First-principles data

Compound & Space group & System & Theory & Remark & net spin magnetization integrated over the cell [μB] & max. atomic spin moment m$_{s}$ [μB] \\
\hline
Zn$_{2}$GeSiN$_{4}$ & I-42m & point defect V$_\text{Si}$[0], 40-atom simulation cell & r2SCAN & - & 4 & 0.634 \\
PoO2 & Fm-3m & Bi substituting for Po, 1 in 16 & PBEsol & doubtful: the moment doesn't fit the electron count, so bands are partly filled on this k-mesh & 0.556 & 0.080 \\
Sr$_{2}$BaO & Fd-3m & point defect O$_\text{i}$[0], 32-atom simulation cell & r2SCAN & doubtful: the moment doesn't fit the electron count, so bands are partly filled on this k-mesh & 4.709 & 0.646 \\
SrO$_{2}$ (strontium dioxide) & Cmcm & point defect In$_\text{Sr}$, site fraction 1/12 & r2SCAN+rVV10 & - & 1 & 0.322 \\
stannite copper cadmium germanium selenide & I-42m & point defect Ru$_\text{Ge}$, site fraction 1/4 & r2SCAN & - & 0.000 & 0.000 \\
Cr$_{5}$Ba$_{5}$O$_{14}$ & P-3m1 & point defect F$_\text{O}$ (2-fold site), site fraction 1/14 & r2SCAN+rVV10 & not the ground state & 13 & 2.524 \\
CdCuAgGeSe$_{4}$ & I-4 & point defect Ni$_\text{Ag}$, site fraction 1/4 & r2SCAN & - & 1.074 & 0.915 \\
Cd$_{4}$Mg$_{2}$SeTe$_{5}$ & Pmm2 & point defect V$_\text{Cd}$[0] (site 3 of 4), 24-atom simulation cell & optPBE-vdW & doubtful: the moment doesn't fit the electron count, so bands are partly filled on this k-mesh & 0.609 & 0.100 \\